Compound	Method	Remark	Result
B on N's site beside a vacancy of N in free-standing monolayer h-BN	rev-vdW-DF2	depends on the cell's size; not checked against measurements	formation energy when neutral (from α-B and N2 gas) 12.65 eV; formation energy at q = 0 under boron-rich conditions 7.55 eV; formation energy at q = 0 under nitrogen-rich conditions 15.20 eV
vanadium occupying one W lattice site in 2H-WSe₂ (free-standing monolayer, ε_xx = ε_yy = +2%)	r2SCAN+rVV10	a lower bound, as the guest's own compounds aren't counted; not checked against measurements	energy of formation when neutral, tungsten-rich, taking vanadium from its bcc crystal -0.35 eV; energy of formation when neutral, selenium-rich, taking vanadium from its bcc crystal -1.94 eV
substitutional NH₃ on the S site in a freestanding 2H-MoS₂ monolayer	r2SCAN+rVV10	the same atoms are lower as another defect; not checked against measurements	formation energy when neutral (from N2 gas, H2 gas and α-S) 1.71 eV
Ge on Sn's site in free-standing monolayer SnO	rev-vdW-DF2	a lower bound, as the guest's own compounds aren't counted; not checked against measurements	E_form of the neutral defect, Sn-rich, Ge reference: diamond-structure bulk 0.38 eV; E_form of the neutral defect, O-rich, Ge reference: diamond-structure bulk -2.25 eV